First-principles data

Task: estimate the optB88-vdW result for SrMoS4 (I41/amd, no. 141).
Answer: electron effective mass 0.51 m_e

Q: What does DD-RSH-CAM give for Hf2TeSH2Br2 (Pm)?
A: The lowest photon energy hν with α ≥ 10 μm⁻¹ is 2.866 eV, the spectral reflectance at 589 nm is 23.63 %, the index of refraction at 589 nm is 2.892, the 589 nm extinction coefficient is 0.000, the index of refraction at 193 nm is 2.273 and the 193 nm extinction coefficient is 1.865.

Q: What does vdW-DF2 give for LiSr2CuO4 (P4/mmm, no. 123)?
A: The softest optical mode frequency at q = 0 (negative if unstable) is 103.9 cm-1.

Q: What does DFT-HSE06 give for NbW4V5 (P4/mmm, no. 123)?
A: The E_f is -0.06 eV per atom.

Q: What does DFT-HSE06 give for Ca2MnI6 (R-3, no. 148)?
A: The maximum site-projected spin moment is 4.650 Bohr magnetons.

Task: estimate the DFT-r2SCAN result for bcc columbium ((110)-plane biaxial strain: +0.8%).
Answer: spectral reflectance at 589 nm 53.63 %, 589 nm extinction coefficient 3.139, index of refraction at 193 nm 0.774 and 193 nm extinction coefficient 2.964
Measurements on unstrained Nb (Im-3m) find a refractive index of 2.82 (at 633 nm).

Task: estimate the TM result for Pt3Fe3Cu2 (Cmmm, no. 65) (remark: doubtful: it includes the strain energy of another functional's geometry).
Answer: E_f -0.11 eV per atom

Task: estimate the PET-OMat-S (machine-learned potential) result for CoAuInSb (Pm, no. 6) (Pm ordered phase, 50% dissimilar pairs).
Answer: volume 20.6 Å3/atom

Q: What does DFT-PBEsol give for HNiOCl (Cm, no. 8) (++− spin pattern)?
A: The maximum site-projected spin moment is 1.472 Bohr magnetons and the total energy relative to the ferromagnetically initialised calculation is -12.38 meV per Ni atom.

Q: What does DFT-PBEsol give for Na2LiCa6N3Se3 (C2/m, no. 12) ((100)-plane biaxial strain: +1.5%)?
A: The E_strain is 3.477 meV/atom and the average in-plane stress (tensile positive) is 1.908 GPa.

Task: estimate the r2SCAN+D3(BJ) result for HfVSnS6 (Cm, no. 8).
Answer: magnetization M 0.11 μB/atom

Q: What does r2SCAN+SOC give for ZrNbF6 (Fm-3m) (remark: doubtful: a missing or small moment may come from starting with too little spin, or none)?
A: The density of states N(E) averaged over approximately EF ± 0.2 eV is 1.098 states/eV per atom.

Task: estimate the DFT-r2SCAN result for Zr3Co2Ga3 (P-62m, no. 189).
Answer: volume 16.6 Å3/atom

Task: estimate the DFT (LDA) result for plutonium dodecaboride (PuB12) (Fm-3m, no. 225) (uniaxially strained by +3% along [001], zero transverse strain).
Answer: density of states N(E) averaged over approximately EF ± 0.4 eV 0.306 states/eV per atom, spin polarisation of the electronic states near the Fermi level 35.81 % and maximum site-projected spin moment 4.229 Bohr magnetons

Q: What does PET-MAD-S 1.6 (machine-learned potential) give for AgIn6Sn (P4/mmm) (remark: doubtful: it relaxed to a cell whose proportions differ from the given one's by over 8%; without LO-TO splitting)?
A: The highest-frequency Γ mode without LO–TO splitting is 123 cm-1.

Task: estimate the r2SCAN+D3(BJ) result for SrBi2O4 (C2/m, no. 12) (at p = 1 GPa).
Answer: volume 17.3 Å3/atom